First-principles data

AlHg2CuSe4 in #82, (103) surface plane
functional: r²SCAN+rVV10
surface energy: 0.51 J/m²

AlGa2N3 in #44, (132) surface plane
functional: r²SCAN+rVV10
surface energy: 2.42 J/m²

TcMo2Se4 in #2
functional: r²SCAN+rVV10
magnetic moment: 0.00 μB per atom

Zn2NBr in #33
functional: r²SCAN
magnetic moment: 0.00 μB per atom

Ga4GeS4 in #205
functional: r²SCAN+rVV10
density: 4.26 g/cm³
energy above competing phases: 1 meV/atom
cohesive energy: 3.85 eV/atom

Ga5Cu2La in #71, (121) surface plane
functional: r²SCAN
work function: 4.12 eV

SnMgNa2S4 in #5
functional: r²SCAN
electronic permittivity: 4.48

pyrochlore Zr2Nd2O7
functional: r²SCAN
lattice thermal conductivity along a at 300 K by the Boltzmann equation in r2SCAN: 1.61 W/(m K)
lattice thermal conductivity along b at 300 K by the Boltzmann equation in r2SCAN: 1.61 W/(m K)
lattice thermal conductivity along c at 300 K by the Boltzmann equation in r2SCAN: 1.61 W/(m K)
free path beyond which half of the heat is carried at 300 K by the Boltzmann equation in r2SCAN: 24.6 nm
mean lattice thermal conductivity with one isotope of each element at 300 K by the Boltzmann equation in r2SCAN: 1.62 W/(m K)
share of the heat-carrying phonons' scattering that is by four-phonon collisions at 300 K by the Boltzmann equation in r2SCAN: 20.7 %
expt.: thermal conductivity 1.6 W/(m K), thermal conductivity 1.42 W/(m K) (pyrochlore, ceramic, 293 K, approximate value)

ZrGeTe4 in #36
functional: HSE06+D3
formation energy: -0.63 eV per atom

MoTa12O33 in #5
functional: r²SCAN with the gap of HSE06, with independent particles
highest principal refractive index at 633 nm: 2.15

Ag2Mg4Ca in #136
functional: r²SCAN
density: 3.69 g/cm³
energy above competing phases: 8 meV/atom
cohesive energy: 2.28 eV/atom
states at Fermi level: 0.39 per eV per atom

BiGaMg14 in #187
functional: r²SCAN
volume: 22.4 Å³ per atom

InAuCa2 in #225, spin-orbit: if heavy
functional: Eliashberg theory (on r²SCAN's linear response, with PBEsol's spin-orbit correction)
superconducting temperature by isotropic Eliashberg theory in r2SCAN, with any correction for spin-orbit coupling: 1.0 K
superconducting temperature by anisotropic Eliashberg theory in r2SCAN, with any correction for spin-orbit coupling: 1.1 K
electron-phonon coupling λ in r2SCAN, with any correction for spin-orbit coupling: 0.62
logarithmic mean energy of the phonons that couple in r2SCAN, with any correction for spin-orbit coupling: 5.2 meV
Sommerfeld coefficient γ in r2SCAN, with any correction for spin-orbit coupling: 8.11 mJ/(mol K²)
London penetration depth without defects in r2SCAN, with any correction for spin-orbit coupling: 41 nm

Al3Fe8 in #166
functional: Meep, on r²SCAN
contrast of the mask's dense lines: 97.3 %
mask's difference in best focus between two pitches: 6.0 nm

KSb3O4Cl2 in #38
functional: r²SCAN's bands fitted to HSE06's (with spin-orbit coupling)
band gap of the bands used, in HSE06 with spin-orbit coupling: 2.94 eV

Co2Ba4O9 in #164
functional: r²SCAN
remark: the magnetic order is undecided
magnetic moment: 0.00 μB per atom

Ti2Cu in I4/mmm, (001) surface
functional: r²SCAN
surface energy: 1.93 J/m²

Pd5La in #191, wavelength: 633, thickness: 10
functional: PBEsol, for the best-conducting or the mean polarisation
remark: above a zero of ε1 at 0.91 eV that is too damped to count
energy of the lowest plasmon for the best-conducting or the mean polarisation: 7.66 eV

pyrochlore Lu2Ge2O7 in #227
functional: r²SCAN
bulk modulus: 226 GPa

Pt8Pd in #139, (301) surface plane
functional: r²SCAN
surface energy: 1.66 J/m²

NiBiO4 in #109
functional: r²SCAN+U
density: 7.82 g/cm³
energy above competing phases: 97 meV/atom

Sc3Se2S2 in #12
functional: isotropic Eliashberg theory in r²SCAN
superconducting temperature by isotropic Eliashberg theory in r2SCAN, with any correction for spin-orbit coupling: 0.0 K

IrY6Se5 in #12
functional: r²SCAN+rVV10
shear modulus: 43 GPa
Young's modulus: 107 GPa

Lu3Ni6Al2 in Im-3m
functional: r²SCAN
shear modulus: 67 GPa
Young's modulus: 168 GPa

ZnNdSbO in #129
functional: r²SCAN
shear modulus: 29 GPa
Young's modulus: 76 GPa

Nb3Ta5Na3K5O24 in #1
functional: r²SCAN
formation energy: -2.85 eV per atom

Zn4SrGe2 in #65, (131) surface plane
functional: r²SCAN
surface energy: 0.68 J/m²

orthorhombic ZrSrO3 in #62
functional: G0W0 with spin-orbit coupling
theoretical band gap: 5.89 eV

AlCo3Mn2 in #164
functional: phonons alone in PBEsol, with the spins held in order, at 300 K
phonon-limited resistivity at 300 K: 53.37 μΩ cm
phonon-limited mean free path of electrons at 300 K: 3.9 nm

WY6O12 in #148
functional: r²SCAN
electronic permittivity by r2SCAN: 4.21

Pd5GeSb in #185, gap: HSE06, wavelength: 365, period: 100, width: 30, height: 150
functional: r²SCAN, with independent particles
film's refractive index n at 365 nm: 1.92
film's extinction coefficient k at 365 nm: 2.26

Mg23La6P in #225
functional: r²SCAN, with independent particles
film's extinction coefficient k at 193 nm: 1.56
film's refractive index n at 193 nm: 0.40